Formula  Space group  Case  Method  Remark  Result
the gas-phase insertion ZrCl4 + SiCl2 → Zr(SiCl3)Cl3  -  -  collision-limit rate theory on r²SCAN-D4//ωB97X-D3(BJ)  the same calculation in ωB97M-V missed its lab check on rates; no saddle was found, and the real rate may be far lower; may be far slower at low pressure; the bond is only partly broken in the product  upper-bound log₁₀[k$_{∞}$(100 °C)/(cm³ molec⁻¹ s⁻¹)] -9.6; upper-bound log₁₀[k$_{∞}$(200 °C)/(cm³ molec⁻¹ s⁻¹)] -9.6; upper-bound log₁₀[k$_{∞}$(300 °C)/(cm³ molec⁻¹ s⁻¹)] -9.8; upper-bound log₁₀[k$_{∞}$(400 °C)/(cm³ molec⁻¹ s⁻¹)] -10.3
carborundum  F$\bar{4}$3m, #216  carbon recoil atom, single 39.1 eV recoil along [0.32 -0.48 1] in a 184-atom cell at 0 K, 4-fold Si coordination, launched 26° from the vector to a bonded neighbour, initial line of flight passing 0.8 Å from the Si atom 1.7 Å ahead  HSE06 on r²SCAN geometries  not checked against measurements  trajectory's peak potential energy above that of the defect-free crystal 29.54 eV
NH$_{2}$/NH-terminated β-Si$_{3}$N$_{4}$(0001) (6.0 NH$_{2}$ nm⁻², 6.0 NH nm⁻²)  -  reaction N-H* + N-Si(SiCl3)Cl2* → (N)2Si(SiCl3)Cl* + HCl (later ligand exchange; following N-H* + Si2Cl6 → N-Si(SiCl3)Cl2* + HCl; the grafted Si is bonded to one NH of the surface; SiCl3 = trichlorosilyl), cell cross-section 1.50 nm² parallel to the surface  transition-state theory on HSE06-D3(BJ)//r²SCAN+rVV10  r2SCAN+rVV10 missed its lab check on barriers; may be largely strain; the products lie above the transition state; the saddle may be that of another motion  common logarithm of the reaction rate constant over the barrier (s⁻¹) at T = 100 °C -6.4; common logarithm of the reaction rate constant over the barrier (s⁻¹) at T = 200 °C -2.1; common logarithm of the reaction rate constant over the barrier (s⁻¹) at T = 300 °C 0.8; common logarithm of the reaction rate constant over the barrier (s⁻¹) at T = 400 °C 2.8
niobium disilicide  P6$_{2}$22, #180  migration of a lattice Si atom into a neighboring V_Si site, d = 2.56 Å, Δ(x, y, z) = (0.32, 0.16, 0.33) in fractional coordinates  DFT (PBEsol)  not checked against measurements  energy barrier E$_{b}$ 0.84 eV
Cu$_{3}$Al intermetallic  Pmmn, #59  Cu$_{Al}$, in the setting with a < b  PBEsol + dilute-defect thermodynamics  not checked against measurements  effective formation energy at 300 °C in the stoichiometric crystal 0.39 eV; Arrhenius formation energy at 300 °C in Al-rich material (0.2 at.% excess Al) 0.77 eV; Arrhenius formation energy at 300 °C in Cu-rich material (0.2 at.% excess Cu) 0.01 eV
diamond (carbon)  -  Na$_{C}$, charge-neutral, N↑ − N↓ = 3  PBEsol (partly with r²SCAN force constants) + T-matrix and Boltzmann transport  the same calculation in r2SCAN missed its lab check; leaves out scattering by the defect's spin or reorientation; from a small supercell, whose images affect the defect strongly; rough, as a distortion around the defect is nearly unstable  defect density threshold for 10% suppression of κ$_{ph}$ at T = 300 K 1.8e+18 cm⁻³; defect density threshold for 50% suppression of κ$_{ph}$ at T = 300 K 2.2e+19 cm⁻³
elemental silicon  -  In$_{i}$ diffusion, path: the lowest for long-range travel, charge +1  HSE06 hybrid DFT  a rival form or path lies close; the same calculation in r2SCAN missed its lab check  migration volume ΔV$_{m}$ = ∂E$_{m}$/∂P 1.8 Å³; lowest slope of migration energy vs. tensile biaxial strain in the (001) plane among hop orientations -30 meV/%; highest slope of migration energy vs. tensile biaxial strain in the (001) plane among hop orientations 19 meV/%; (∂E$_{m}$/∂ε)_min over orientations, uniaxial stress along [110], tension positive -56 meV/%; largest (most positive) strain coefficient of the migration energy among orientations, under uniaxial tension along [110] 73 meV/%
single Mn atom on free-standing monolayer 1H-MoSe$_{2}$ with a single Mo vacancy  -  -  rev-vdW-DF2 on r²SCAN+rVV10 geometries  the same calculation in r2SCAN+rVV10 missed its lab check  maximum binding energy over all sites, relative to the free atom (positive = bound) 8.27 eV; ΔE$_{min}$ (ref. adatom on pristine sheet) -7.65 eV
gas-phase reaction MgCl(OSiMe3) → MgCl + OSiMe3  -  -  a collision-limit estimate on ωB97M-V//PBE0-D3(BJ)  not checked against measurements  upper limit of log10 k∞ (k∞ in s⁻¹) at 200 °C -34.4; upper limit of log10 k∞ (k∞ in s⁻¹) at 300 °C -25.1; upper limit of log10 k∞ (k∞ in s⁻¹) at 400 °C -18.6
baddeleyite-type hafnium(IV) oxide  -  F$_{O}$-H$_{i}$ associate, charge 0, at a 3-fold site of O, C1 symmetry, local vibrational mode: the highest of 3  r2SCAN meta-GGA  -  harmonic frequency 1441 cm-1; harmonic frequency with the defect's H replaced by D 1035 cm-1
gas-phase reaction Si(nPr)(OMe)3 → Si(nPr)(OMe)2 + OMe  -  -  a collision-limit estimate on ωB97M(2)//PBE0-D3(BJ)  not checked against measurements  upper limit of log10 k∞ (k∞ in s⁻¹) at 200 °C -37.0; upper limit of log10 k∞ (k∞ in s⁻¹) at 300 °C -27.1; upper limit of log10 k∞ (k∞ in s⁻¹) at 400 °C -20.2
near-interface carbon interstitial in SiO$_{2}$/4H-SiC(1$\bar{1}$00)  -  0.9 Å into the 4H-SiC from interface 1, bonded to 3 C at charge +2, bonded to 3 C + 1 Si at charge -4  HISS  one site in one model; includes a wider rearrangement of the stack; the defect moves or rebonds away from this site; not converged with the cell's size; an unsure charge correction; the same calculation in HSE06 missed its lab check  thermodynamic transition level ε(0/-2) relative to the 4H-SiC valence band maximum 2.59 eV; thermodynamic transition level ε(-2/-3) relative to the 4H-SiC valence band maximum 3.05 eV; thermodynamic transition level ε(-3/-4) relative to the 4H-SiC valence band maximum 3.59 eV
gas-phase reaction BiH2(NHMe) → BiH2 + NHMe  -  -  PBE0-D3(BJ)  not checked against measurements  enthalpy of bond dissociation at 298 K 180.8 kJ/mol; ΔS(298 K, 1 bar) for the reaction 162 J/(mol K)
gaseous SiMe(OH)3  -  name: trihydroxy(methyl)silane  ωB97M-V//ωB97X-D3(BJ)  -  energy of the relaxed cation relative to the cation at the neutral geometry -1.18 eV
scission of surface-bound Al(CH3)Cl2 into surface-bound AlCl2 and CH3 on the Al/Rh termination of RhAl(110)  -  -  RPBE//rev-vdW-DF2  this method puts whole depositions too far uphill  reaction energy with each species adsorbed separately 0.04 eV
PtSi(011) (axes b < a < c), Si-terminated, with an atomic C adlayer  -  1.58 nm² of surface per periodic cell  rev-vdW-DF2  not checked against measurements; the surface itself rearranges; lies above a mixture of thinner and denser layers in rev-vdW-DF2  mean formation energy per adsorbate at 5.7 per nm², against CH$_{4}$(g) and H$_{2}$(g) 3.20 eV; mean formation energy per adsorbate at 6.3 per nm², against CH$_{4}$(g) and H$_{2}$(g) 3.23 eV; mean formation energy per adsorbate at 7.6 per nm², against CH$_{4}$(g) and H$_{2}$(g) 3.28 eV
borophosphosilicate glass with three B and two P to 14 Si (modelled as Si28B6P4O75)  -  one Cl2 molecule  r²SCAN+rVV10  not checked against measurements; the glass is a bond-switching model; in some cells a lower path may be missing  activation energy for permeation, from the gas phase to the top of the easiest path through the glass (median of 5 cells) 1.40 eV; ZPE-corrected E$_{a}$ for permeation (energy maximum on the lowest-barrier route through the amorphous solid, relative to the free gaseous permeant, median of 5 cells) 1.45 eV; median diffusion activation energy E$_{D}$ (5 cells, maximum along the most favourable pathway through the glass, measured from the most stable site) 1.76 eV; zero-point-corrected migration barrier (maximum along the most favorable pathway through the glass, referenced to the deepest site, median of 5 simulation cells) 1.77 eV
gas-phase dissociative electron attachment e⁻ + Hf(NMe2)3(OEt) → Hf(NMe2)3 + OEt⁻  -  -  ωB97M-V//ωB97X-D3(BJ)  not checked against measurements  E$_{th}$ (thermochemical, 0 K) 3.74 eV
gaseous GeHMe2  -  name: hydridodimethylgermanium  ωB97M-V//ωB97X-D3(BJ)  -  Ge(4p) character of the attached electron's orbital at the anion's equilibrium geometry 61 %; Ge(4s) character of the attached electron's orbital at the anion's equilibrium geometry 19 %; H(1s) character of the attached electron's orbital at the anion's equilibrium geometry 9 %; C(2p) character of the attached electron's orbital at the anion's equilibrium geometry 8 %; r.m.s. radius of the attached electron's orbital in the geometry-optimised anion 1.9 Å
the aqueous oxidation of the Ge-Si bond of Ge(SiH3)(OH)2-SiH3 (a cluster model of SiGe) by HO2⁻  -  2 further explicit waters, etchant at 1 mol/L, an alternative to the lowest path found, multistep oxidation  LC-ωPBE-D3(BJ)/SMD//B3LYP-D4  this method missed its lab check; rough, as a constrained structure stands in for a saddle; ωB97M-V's barriers for Ge and SiGe are far above those from measured etch rates  Gibbs free energy barrier at 25 °C (largest rise from the reactants or any preceding minimum) 71.7 kJ/mol
SiH3CH3 adsorbed on Si-terminated ZrSi2(021) (axes c < a < b)  -  -  r²SCAN+rVV10//rev-vdW-DF2  the same calculation in rev-vdW-DF2 missed its lab check on binding energies  harmonic Gibbs free energy of adsorption at 10 Pa and 200 °C 0.65 eV; harmonic Gibbs free energy of adsorption at 10 Pa and 300 °C 0.88 eV; harmonic Gibbs free energy of adsorption at 10 Pa and 400 °C 1.09 eV
a Si vacancy with added 2 H near the interface of Si3N4 on Si(001)  -  3.8 Å into the Si from interface 1  r2SCAN meta-GGA  one site in one model; not checked against measurements  E$_{b}$ relative to 2 free H atoms (positive if bound), at fixed charge q = +1 5.98 eV
fourth intermediate in the aqueous cleavage of the Zr-O bond of Zr(OH)3-OZr(OH)3 (a cluster model of ZrO2) by HF2⁻  -  3 further explicit waters, etchant at 1 mol/L, a path on which the metal first binds the new group; at this point: with the bond whole and a new group other than water on the metal  ωB97M-V/SMD//B3LYP-D4  -  Wiberg bond index of the Zr–O bond to the leaving group 0.19; IAO charge on the central Zr atom 1.75 e; leaving O atom charge (IAO) -0.69 e
an isolated pair of neutral Na and Si atoms  -  lowest electronic state found, the interaction energy over the bare nuclei's repulsion  scalar-relativistic r²SCAN  not checked against measurements  screening function χ at an internuclear separation of 2.4 Å -0.00148